First-principles data

Q: What does r²SCAN+rVV10 give for C30H40S2 (space group P-1)?
A: The hole mass (at 5° from b) is 1.0 m_e and the hole mass (at 5° from a) is 9.4 m_e.

Q: What does DFT (r2SCAN) give for NbNiB2 (space group Pnma)?
A: The unscreened plasma energy of free electrons is 2.99 eV, the least unscreened plasma energy over polarisations is 1.99 eV, the lowest plasmon is 22.99 eV, the sunlight absorbed by an opaque piece is 44 %, the daylight through a 10 nm film is 23 % and the width of hyperbolic range is 0.00 eV.

Task: estimate the r²SCAN+rVV10 result for C₁₂H₂₄Cl₂CuN₄O₁₈Sr₂ (space group P1̄, #2).
Answer: elastic constant (C44) 9.8 GPa, elastic constant (C55) 13.6 GPa, elastic constant (C66) 12.9 GPa, elastic constant (C14) 0.1 GPa, elastic constant (C15) 4.9 GPa and elastic constant (C16) 4.6 GPa

Task: estimate the r²SCAN+rVV10 result for KAg2AsBr6 (space group R3).
Answer: nearest neighbours (As–Br) 2.60 Å, nearest neighbours (Ag–Br) 2.75 Å and nearest neighbours (K–Br) 3.16 Å

Q: What does DFT (r2SCAN) give for Fe₃Sn (space group Pmmn, #59)?
A: The absorption of a small sphere in water (400 to 700 nm) is 17 μm²/μm³ and the absorption of a small sphere in water (700 to 1350 nm) is 6.2 μm²/μm³.

Q: What does DFT (r2SCAN) give for AgOSc₃ (space group I4/mcm, #140)?
A: The permittivity at 633 nm (ε1) is 2.3 and the permittivity at 633 nm (ε2) is 17.

Q: What does DFT (r2SCAN) give for Mg3Ga8Al3 (space group Immm)?
A: The colour CIELAB (L*) is 91, the colour CIELAB (a*) is 0.00, the colour CIELAB (b*) is 0.00 and the colour CIELAB (C*) is 0.00.

Task: estimate the DFT (r2SCAN) result for Sc2RhAl3 (space group R-3m).
Answer: states at the Fermi level 0.59 per eV per atom